Q: What does G0W0@ωB97X-D3(BJ)//ωB97X-D3(BJ) give for gaseous Zn(NH2)2 (name: diamidozinc) (remark: not checked against measurements)?
A: The binding energy of occupied level 2 (counted from the highest, with levels of like energy grouped) is 12.5 eV, the binding energy of occupied level 3 (counted from the highest, with levels of like energy grouped) is 13.0 eV, the binding energy of occupied level 4 (counted from the highest, with levels of like energy grouped) is 15.5 eV, the binding energy of occupied level 5 (counted from the highest, with levels of like energy grouped) is 17.1 eV, the binding energy of occupied level 6 (counted from the highest, with levels of like energy grouped) is 17.3 eV and the binding energy of occupied level 7 (counted from the highest, with levels of like energy grouped) is 25.7 eV.